DFT results

According to PBEsol, tetragonal Cu3 Ni1 (I4/mmm, #139) (+2% [100] uniaxial strain, lateral dimensions fixed) has a computed band gap of 0.00 eV. As measured, unstrained Cu0.75Ni0.25 (alloy, Fm-3m) has a band gap of 0 eV (metallic, no gap).